DFT results

compound & space group & system & method & result \\
\hline
ZrTi3O8 & Immm & - & SevenNet-0 (machine-learned potential) & formation energy per atom -3.11 eV/atom \\
C15 Laves phase BaPd2 & Fd-3m & - & r²SCAN & volume per atom 21.5 Å^3/atom \\
tetragonal MnFeAl2Sn2 & #115 & -2.4% biaxial strain in the (001) plane & AM05 & calculated band gap E_g 0.00 eV \\
MgZn3Sn2Si2N8 & C2 & +2.4% uniaxial strain along [100] & GGA-PBE & m_e* 0.19 m₀ \\
antiperovskite Ca3PbO & #221 & - & optB88-vdW & B_0 57 GPa \\
trigonal HfGeSi2O8 & #156 & - & GLLB-SC & harmonic average of the effective mass of holes over crystal directions 2.645 m₀ \\
trigonal Ge2Si & #156 & - & GGA-PBE & B_0 70 GPa \\
O'3-NaNiO2 & #12 & - & PET-OMat-S (machine-learned potential) & VRH shear modulus G 68.75 GPa; E_VRH 167.2 GPa; Poisson's ratio (Voigt–Reuss–Hill average) 0.216; isotropic aggregate V_P 6.416 km/s; transverse sound velocity v_t of the polycrystalline aggregate 3.860 km/s; Debye temperature from elastic constants 585.5 K \\